C2/m Ga2O3 (100)/F-43m CuI (110) interface, fit 2
functional: r²SCAN+rVV10 with HSE06 band edges
ΔEv (film relative to the substrate): -2.98 eV
ΔEc (film relative to the substrate): -1.36 eV
observed: the interface of CuI with Ga2O3 (β): valence band offset = 0.25 eV (in size, 298 K, CuI film by iodination of sputtered Cu, XPS core-level); the interface of Ga2O3 with CuI: conduction band offset = 1.25 eV (in size, XPS Kraut method)

Fm-3m Li2O(111) on 6H SiC(0001)A, fit 2
functional: r²SCAN+rVV10 with HSE06 band edges
ΔEv (film relative to the substrate): -3.01 eV
ΔEc (film relative to the substrate): 0.742 eV

R-3c Ga2O3 (0001)/P63/mmc BN (0001) interface
functional: r²SCAN+rVV10 with HSE06 band edges
ΔEv (film relative to the substrate): -0.0544 eV
ΔEc (film relative to the substrate): -0.937 eV

I-43d Bi4Si3O12 (110)/F-43m InP (110) interface
functional: r²SCAN+rVV10 with HSE06 band edges
ΔEv (film relative to the substrate): -1.51 eV
ΔEc (film relative to the substrate): 1.95 eV

P21/c SrBiO3 (010)/Pm-3m BaSnO3 (110) interface
functional: r²SCAN+rVV10 with HSE06 band edges
ΔEv (film relative to the substrate): 1.68 eV
ΔEc (film relative to the substrate): 0.190 eV

Pnnm RuAs2 (010)/Pm-3m K3AuO (110) interface
functional: r²SCAN+rVV10 with HSE06 band edges
ΔEv (film relative to the substrate): -0.429 eV
ΔEc (film relative to the substrate): -0.838 eV

P63mc CdS (10-10)/Pa-3 MgSe2 (100) interface
functional: r²SCAN+rVV10 with HSE06 band edges
ΔEv (film relative to the substrate): -0.530 eV
ΔEc (film relative to the substrate): -1.00 eV

Fm-3m NaI (100)/Pbam Ca2SnO4 (101) interface
functional: r²SCAN+rVV10 with HSE06 band edges
ΔEv (film relative to the substrate): 0.922 eV
ΔEc (film relative to the substrate): 0.916 eV

C2/c Ta2O5 (100)/P63/mmc WS2 (0001) interface
functional: r²SCAN+rVV10 with HSE06 band edges
ΔEv (film relative to the substrate): -3.28 eV
ΔEc (film relative to the substrate): -0.0988 eV

F-43m InP (100)/Pnnm OsP2 (101) interface
functional: r²SCAN+rVV10 with HSE06 band edges
ΔEv (film relative to the substrate): -0.305 eV
ΔEc (film relative to the substrate): -0.300 eV

Fm-3m CaF2 (111)/F-43m ZnS (111)A interface, fit 2
functional: r²SCAN+rVV10 with HSE06 band edges
ΔEv (film relative to the substrate): -4.58 eV
ΔEc (film relative to the substrate): 1.51 eV

Pm-3m BaZrO3 (110)/I-42d CuInSe2 (110) interface
functional: r²SCAN+rVV10 with HSE06 band edges
ΔEv (film relative to the substrate): -2.55 eV
ΔEc (film relative to the substrate): 1.39 eV

Fm-3m RbF (100)/Pm-3m KZnF3 (100) interface
functional: r²SCAN+rVV10 with HSE06 band edges
ΔEv (film relative to the substrate): -1.30 eV
ΔEc (film relative to the substrate): 0.0690 eV

Fm-3m BaF2 (111)/P21/m PbTi3O7 (100) interface, fit 2
functional: r²SCAN+rVV10 with HSE06 band edges
ΔEv (film relative to the substrate): -3.05 eV
ΔEc (film relative to the substrate): 2.49 eV

Fm-3m NaBr (100)/I4/mcm KN3 (112) interface, fit 2
functional: r²SCAN+rVV10 with HSE06 band edges
ΔEv (film relative to the substrate): -0.640 eV
ΔEc (film relative to the substrate): -0.822 eV

P4/nmm BiOI (001)/P21/m ZrSe3 (001) interface
functional: r²SCAN+rVV10 with HSE06 band edges
ΔEv (film relative to the substrate): -1.06 eV
ΔEc (film relative to the substrate): 0.00869 eV

Fm-3m NaBr (100)/R-3m LiRhO2 (10-14) interface
functional: r²SCAN+rVV10 with HSE06 band edges
ΔEv (film relative to the substrate): -1.79 eV
ΔEc (film relative to the substrate): 0.170 eV

P63/m Si3N4 (0001)/F-43m GaP (111)A interface, fit 2
functional: r²SCAN+rVV10 with HSE06 band edges
ΔEv (film relative to the substrate): -0.407 eV
ΔEc (film relative to the substrate): 3.17 eV

Fm-3m RbF (100)/Fm-3m Na2S (111) interface
functional: r²SCAN+rVV10 with HSE06 band edges
ΔEv (film relative to the substrate): -3.79 eV
ΔEc (film relative to the substrate): 0.363 eV

P-3m1 SnS2(0001) on R-3m Sr2NI(10-11)
functional: r²SCAN+rVV10 with HSE06 band edges
ΔEv (film relative to the substrate): -1.38 eV
ΔEc (film relative to the substrate): -1.90 eV

Fm-3m MgO(100) on Fd-3m Ge(100), fit 3
functional: r²SCAN+rVV10 with HSE06 band edges
ΔEv (film relative to the substrate): -2.17 eV
ΔEc (film relative to the substrate): 3.85 eV
observed: the interface of Ge with MgO: valence band offset = 3.68 eV (Ge's edge is the higher, MgO film on n-type Ge(001), XPS core-level), conduction band offset = 3.48 eV (MgO's edge is the higher, from measured valence offset and band gaps 7.83 and 0.67 eV, XPS core-level)

Fm-3m Na2O (111)/R-3m RbHoO2 (10-11) interface, fit 3
functional: r²SCAN+rVV10 with HSE06 band edges
remark: 4f levels left out
ΔEv (film relative to the substrate): 1.47 eV
ΔEc (film relative to the substrate): -0.00145 eV

F-43m ZnS(110) on P21/c Ba2TiO4(10-1)
functional: r²SCAN+rVV10 with HSE06 band edges
ΔEv (film relative to the substrate): 0.839 eV
ΔEc (film relative to the substrate): -1.52 eV

Fm-3m NaCl(100) on R-3m KErS2(10-14)
functional: r²SCAN+rVV10 with HSE06 band edges
remark: 4f levels left out
ΔEv (film relative to the substrate): -2.65 eV
ΔEc (film relative to the substrate): 0.835 eV

I4/mmm BaO2 (110)/Pnnm CaCl2 (100) interface
functional: r²SCAN+rVV10 with HSE06 band edges
ΔEv (film relative to the substrate): 2.76 eV
ΔEc (film relative to the substrate): -0.432 eV

I41/amd TiO2 (112)/P-4m2 AlInP2 (112) [zincblende (110)] interface
functional: r²SCAN+rVV10 with HSE06 band edges
ΔEv (film relative to the substrate): -2.95 eV
ΔEc (film relative to the substrate): -1.55 eV

P21/m ZrS3 (001)/Ia-3 Lu2O3 (110) interface
functional: r²SCAN+rVV10 with HSE06 band edges
ΔEv (film relative to the substrate): -0.559 eV
ΔEc (film relative to the substrate): -4.31 eV

Fm-3m PbF2 (110)/P21/m HfS3 (001) interface
functional: r²SCAN+rVV10 with HSE06 band edges
ΔEv (film relative to the substrate): -0.549 eV
ΔEc (film relative to the substrate): 2.94 eV

Fm-3m KF (100)/Pnma Sb2S3 (100) interface, fit 2
functional: r²SCAN+rVV10 with HSE06 band edges
ΔEv (film relative to the substrate): -2.85 eV
ΔEc (film relative to the substrate): 3.76 eV

F-43m GaAs (110)/I4mm BaSrTi2O6 (100) [perovskite (110)] interface
functional: r²SCAN+rVV10 with HSE06 band edges
ΔEv (film relative to the substrate): 3.03 eV
ΔEc (film relative to the substrate): 1.04 eV

P-3m1 La2O3 (0001)/P63/mmc MoSe2 (0001) interface
functional: r²SCAN+rVV10 with HSE06 band edges
ΔEv (film relative to the substrate): -1.32 eV
ΔEc (film relative to the substrate): 2.55 eV

Fd-3m Ge(111) on P-3m1 Pr2O3(01-11), fit 2
functional: r²SCAN+rVV10 with HSE06 band edges
remark: 4f levels left out
ΔEv (film relative to the substrate): 3.47 eV
ΔEc (film relative to the substrate): -1.06 eV